Computed values

r²SCAN run on monoclinic dilead trioxide (Pb2O3) [No. 14], +2% uniaxial strain along [100] finished: a-axis lattice constant = 7.753 angstrom, b-axis length = 5.643 angstrom, lattice parameter c = 7.845 angstrom, crystallographic density D_x = 9.733 g/cc, mean nearest-neighbour (NN) spacing = 2.186 angstrom, minimum first-shell distance around Pb = 2.124 angstrom [measured: unstrained Pb2O3 (monoclinic, P21/c): density 10.05 g/cm³]
evGW@r²SCAN run on trigonal rubidium cadmium thallium chloride (RbCdTlCl6) [No. 149] finished: calculated E_g (direct) = 5.776 eV